[HSE] BaCu2O4 (Cmmm): theoretical band gap = 2.65 eV
[r2SCAN+rVV10] PtTe5 (P2/m): shear modulus = 26 GPa, Young's modulus = 64 GPa
[r²SCAN] ScHfO3(OH) (P21/c): volume = 10.1 Å³ per atom
[r²SCAN] CuZnPS4 (I-4): volume = 19.9 Å³ per atom
[r²SCAN] Na2Mg5B4N8 (C222): bulk modulus = 71 GPa
[r²SCAN] CsSc8Te10 (Pmm2): density = 4.96 g/cm³, energy above competing phases = 10 meV/atom, cohesive energy = 4.34 eV/atom, states at Fermi level = 0.31 per eV per atom
[RPBE] Mn2Fe7Si3 (P-3m1), (11-20) surface: adsorption energy of whole N2 in RPBE = -0.53 eV
[r²SCAN] ordered W0.5Mo0.5B2 (P-6m2), no spin: density = 9.38 g/cm³, cohesive energy = 6.75 eV/atom, states at Fermi level = 0.119 per eV per atom